{"formula": "RuSi", "sg": "Pm-3m", "case": "Hf migration by the vacancy mechanism, on Ru's site, paired with a vacancy of Ru", "xc": "DFT (r2SCAN)", "net atomic charge of Hf from Bader analysis, lowest-energy state [e]": 1.42, "magnetic moment of Hf in the lowest-energy state [μB]": 0, "defect relaxation volume in the ground state [Å³]": 4.7, "minimum Hf-Si distance in the ground state [Å]": 2.58, "minimum Hf-Ru distance in the ground state [Å]": 2.77}